First-principles data

formula & space group & functional & mean atoms-in-molecules (AIM) charge on Fr [e] & mean atoms-in-molecules (AIM) charge on Fe [e] & mean atoms-in-molecules (AIM) charge on Br [e] \\
\hline
Fe$_{2}$Fr$_{3}$Br$_{8}$ & No. 8 & r²SCAN+U+rVV10 & 0.87 & 1.31 & -0.65 \\